Calculated properties

At the DFT-r2SCAN level, eta-carbide Nb4Ni2C shows a N(E_F) of 1.04 per eV per atom.

At the DFT-r2SCAN level, Na2YF6 in P-62m shows a N(E_F) of 0.83 per eV per atom.

According to r²SCAN+rVV10, La5Au2N2 in Ima2 has a N(E_F) of 0.67 per eV per atom.

According to r²SCAN+U, EuAmZrVO6 in Cm has a N(E_F) of 0.84 per eV per atom.

At the DFT-r2SCAN level, Ba2AuZn3Al4 in P-4m2 shows a N(E_F) of 0.48 per eV per atom.

According to DFT-r2SCAN, V2RhIr in Cmmm has a N(E_F) of 0.86 per eV per atom.

According to DFT-r2SCAN, ScIr7 in Fm-3m has a N(E_F) of 0.62 per eV per atom.

At the DFT-r2SCAN level, MnAl6Si2 in P-62m shows a N(E_F) of 0.28 per eV per atom.

At the DFT-r2SCAN level, Ag5In2 in Cccm shows a N(E_F) of 0.31 per eV per atom.

At the r²SCAN+rVV10 level, FrCoS2 in Immm shows a N(E_F) of 0.27 per eV per atom.

According to DFT-r2SCAN, PrFe2Ge2 in I4/mmm has a N(E_F) of 0.46 per eV per atom.

At the DFT-r2SCAN level, NiInHfS3 in P-1 shows a N(E_F) of 0.18 per eV per atom.

At the DFT-r2SCAN level, ScZrCuGa in F-43m shows a N(E_F) of 0.44 per eV per atom.

According to DFT-r2SCAN, Rh2AuBi2 in P4/mbm has a N(E_F) of 0.59 per eV per atom.

According to r²SCAN+U, Ti15TaO32 in P-4m2 has a N(E_F) of 0.099 per eV per atom.

According to DFT-r2SCAN, Pd3S in Cmcm has a N(E_F) of 0.25 per eV per atom.